First-principles data

When CsCaI₃ (space group Cmcm) (cell parameters taken from CsPbI₃) is calculated with evGW@r2SCAN, the calculated minimum direct band gap is 6.817 eV. When Mg₃Y₃RhAgCu (space group P6̄) is calculated with DFT-r2SCAN, the formation energy is -0.42 eV atom⁻¹. When ordered Si₁.₅Sn₀.₅C (space group P3m1) ((0001) in-plane biaxial strain of +0.75%) is calculated with r2SCAN+D3(BJ)-ATM+SOC, the average DOS within approximately ±0.4 eV of the Fermi level is 0.101 states/eV per atom, the ΔE vs. the undeformed cell is 1.607 meV/atom and the average in-plane stress (tensile positive) is 2.189 GPa. When BaCuZn₂ (space group Cmcm) is calculated with vdW-DF-C09, the cell volume per atom is 21.2 Å3/atom.